Compound; System; Theory; Remark; Result
(4-21) symmetric tilt boundary in a Σ21 [11-2] bicrystal of fcc Rh; -; GGA-PBEsol; not checked against measurements; work of separation 4.35 J/m²
junction of two bcc Mo(110) electrodes separated by O at 55.2 atoms per nm²; written bottom/top, parallel close-packed rows; r²SCAN; "this method missed its lab check; an idealized interface; the parted faces rebuild; a lower structure may exist"; work of separation (at the weakest cut) 1.40 J/m²
Σ99(557) symmetric tilt grain boundary with rotation axis [1-10] in fcc aluminum; -; r²SCAN; not checked against measurements; work of separation 1.52 J/m²
Σ3 asymmetric tilt GB in fcc Cu, (110) plane of one grain facing (114) of the other, tilt axis [1-10]; -; r²SCAN; not checked against measurements; work of separation 3.24 J/m²
Σ75 (7-51)[11-2] symmetric tilt grain boundary in fcc Ir; -; RPBE; not checked against measurements; work of separation 3.80 J/m²
junction of two bcc W(110) electrodes separated by Si at 3.5 atoms per nm²; written bottom/top, parallel close-packed rows; GGA-PBEsol; "the same calculation in r2SCAN missed its lab check; an idealized interface; the parted faces rebuild"; work of separation (at the weakest cut) 6.21 J/m²
Σ3 (111)[1-10] symmetric tilt grain boundary in bcc Ta; -; r²SCAN; "not checked against measurements; a lower structure may exist; may depend on the cell's size"; work of separation 4.56 J/m²
[1-210](30-37) STGB of hcp Ru; -; RPBE; not checked against measurements; work of separation 4.45 J/m²